Calculated properties

| Formula | Case | Method | Remark | Energy relative to the antipolar Pbca film [meV per formula unit] |
|---|---|---|---|---|
| Si-doped t-ZrO2 (P42/nmc, 6.25% Si on cation sites) | on a (111) polar-phase template at -3% epitaxial strain, in its own energetically favored orientation, one Zr30Si2O64 quasirandom configuration | HSE06 on r2SCAN+rVV10 geometries | the same calculation in r2SCAN+rVV10 missed its lab check; the tetragonal cell is distorted, and is tetragonal only on average | -99.4 |